First-principles data

crystal	space group	case	theory	remark	result
Si3H8 adsorbed on Si-terminated Mo3Si(110) precovered with 7.4 Br per nm²	-	1.35 nm² cell	rev-vdW-DF2	this method missed its lab check on clean surfaces; it may split as it lands; it binds differently on the clean surface	change in E_ads with respect to the pristine surface (positive = less strongly bound) 1.77 eV
the reaction Ir(C2H4)2(Cp)* + O* → Ir(cyclo[CCHCHCHCH])(C2H4)2* + OH* on Ir(211) precovered with 7.7 O per nm²	-	1.82 nm² cell	optB88-vdW//rev-vdW-DF2	the same calculation in rev-vdW-DF2 missed its lab check on clean surfaces' barriers; the barrier may be too high, as the path starts above the reactants' lowest state	E_act vs. separately adsorbed reactants 1.23 eV
elementary step WBr5* → WBr4* + Br* on tetragonal WSi2(112) (Si termination) with CH3 pre-adsorbed at 4.8 per nm²	-	1.24 nm² of surface per periodic cell	harmonic transition-state theory on optB88-vdW//rev-vdW-DF2	the same calculation in rev-vdW-DF2 missed its lab check on clean surfaces' barriers; the surface itself rearranges; the layer rearranges into a higher form than its reference, and a lower one may exist; may be too fast, as any rise to the separated fragments isn't counted	log₁₀ of the forward rate constant kf (s⁻¹) at 200 °C 10.5; log₁₀ of the forward rate constant kf (s⁻¹) at 300 °C 10.9; log₁₀ of the forward rate constant kf (s⁻¹) at 400 °C 11.2
polar orthorhombic (Pca21) ZrO2 with Eu on 6.25% of the cation sites and compensating vacancies on 1.56% of the O sites	-	stress-free, one quasi-random Zr30Eu2O63 cell, uniform polarization reversal with the polar and spacer layers swapping roles	DFT-LDA	the same calculation in r2SCAN+rVV10 missed its lab check; real films switch at far lower fields	Ec,int from the path's maximum slope, forward direction 7.8 MV/cm; theoretical intrinsic coercivity from the steepest slope of the polarization-reversal path, backward 6.4 MV/cm
N vacancy in the interfacial region of pseudomorphic Al0.25Ga0.75N on GaN(0001)	-	0.9 Å into the GaN from interface 2, the N face, (000-1), of GaN against Al0.25Ga0.75N, total charge +1, reaction: the N vacancy + H2 → 2 H on its cations	r²SCAN	one path at one site in one model; the H2 is bound to the site; not checked against measurements	activation barrier in the forward direction 0.15 eV; ETS − EFS 1.85 eV; reaction energy -1.70 eV
gas-phase ligand-exchange reaction MoBr4 + SiCl4 → MoBr3Cl + SiBrCl3	-	-	ωB97X-D3(BJ)	-	length of the first reactant's molybdenum–bromine bond undergoing reaction 2.36 angstrom; Mayer's bond order for the reacting molybdenum-bromine bond in the first-listed reactant 1.17; Mo Hirshfeld charge (first reactant) 0.49 e; R_Si–Cl (reacting bond in reactant 2) 2.02 angstrom; Mayer bond order (MBO) of the reactive Si–Cl bond in the second reactant 1.25; q(Si) (Hirshfeld, second reactant) 0.34 e
amorphous In-Ga oxide (In:Ga = 2:1)	-	O atom (bonded to 1 In and 2 Ga; 3.88 Å from the defect) at interstitial H (charge -1; as a hydroxyl; nearest metals Ga at 2.3 Å, Ga at 2.4 Å, In at 2.6 Å, In at 2.8 Å and Ga at 3.0 Å)	HSE06 on r2SCAN geometries	such values missed their lab check; a learned potential made the glass; it may ionize in a larger cell; metals trap two of the electrons, and in HSE06 such forms are almost never as stable as charge +1; includes a lasting rearrangement of the glass	¹⁷O quadrupolar coupling constant C_Q 4.78 MHz
gaseous CoCp(NCMe)	-	name: (acetonitrile)(cyclopentadienyl)cobalt	ωB97X-D3(BJ)	a ground state's spin is unsure	zero-point energy 3.606 eV
crystalline LaCl3	P63/m	etch reaction LaCl3(s) + PF3(g) → LaCl3(PF3)(g)	rev-vdW-DF2//r2SCAN+rVV10	only r2SCAN+rVV10 has a lab check's verdict	overall reaction energy per removed atom 2.79 eV
zinc-blende ZnS(110), with one H2S for each top Zn, a third of them split into SH and H	-	C atom (in C2H6In; bonded to 3 H and In; one of 2 alike) of the adsorbed product of the step S-H* + InMe3 → S-InMe2* + CH4, coverage 0.82 per nm²	r2SCAN+rVV10	the surface is metastable, as it has a lower form; the product may have lower forms	C-H bond distance 1.09 angstrom; C-In bond distance 2.15 angstrom; perpendicular height above the outermost heavy atom of the adsorbate-free substrate 2.5 angstrom
ZB InP	-	point defect In_P, charge -1, spin 1/2, about Cs symmetry, nucleus: In with 3 P at 2.58 Å and 1 In at 2.63 Å, 2.63 Å from the atom with the most spin	HSE	the isotropic part lacks core polarization	isotropic part of the ¹¹⁵In hyperfine interaction -123 MHz; anisotropic ¹¹⁵In hyperfine interaction constant b (A∥ = a + 2b) -1.14 MHz
cubic TiC	Fm-3m	S bound to the Ti vacancy, S coordinated by 5 Ti and 6 C, host C displaced from the lattice sites	r²SCAN	-	QTAIM atomic charge q(S) -1.10 e; Bader atomic volume of sulfur 15.7 Å^3
As_2O≡Ga• centre near the interface of Al2O3 on Ga-terminated GaAs(001)	-	0.8 Å into the GaAs from interface 1, the upper cation-terminated (001) face of GaAs against Al2O3, total charge 0, reaction: among the atoms of Ga-H + HF, a step that breaks Ga-H, Al-O, Al-O, O-Al and F-H and forms Ga-O, O-Al, O-Al, Al-F, Al-F, Al-O, Al-O and H-H	HISS	one path at one site in one model; a more direct path may be much lower; a doubtful saddle; no saddle lies above both ends; the products have a lower arrangement; not checked against measurements	ETS − EFS 1.19 eV
amorphous SiO2 with 4.1 OH/nm²	-	band of the O-H stretch of weakly hydrogen-bonded OH bonded to Si (2 modes per cell) at the reacting site before the step O-H* + O-HfBr3* → (O)2HfBr2* + HBr (earlier: HfBr4 binds at O-H and loses Br as HBr), cell covering 1.5 square nanometres	rev-vdW-DF2	one small patch, and a learned potential made the glass	average length of the stretching bonds 0.978 angstrom
reaction NH* + O* → OH* + N* on Si/Ti-terminated C54-TiSi2(131) (axes a < b < c)	-	-	RPBE//rev-vdW-DF2	not checked against measurements	ΔEr (each adsorbed species calculated separately) 0.72 eV
homogeneous gas-phase protolytic reaction between GeCl3I and HI producing GeCl2I2 and HCl	-	-	ωB97X-D3(BJ)	-	length of the first reactant's germanium–chlorine bond undergoing reaction 2.12 angstrom; Mayer's bond order for the reacting germanium-chlorine bond in the first-listed reactant 1.10; Ge Hirshfeld charge (first reactant) 0.36 e; R_H–I (reacting bond in reactant 2) 1.61 angstrom; Mayer bond order (MBO) of the reactive H–I bond in the second reactant 0.99